{"compound": "Ga3Rh4Hf", "space_group": "P4/mmm", "system": "neutral V(Ga) (site 3 of 3), supercell of 32 atoms", "method": "HSE", "density of states within about 0.4 eV of the Fermi level [states/eV per atom]": 0.221}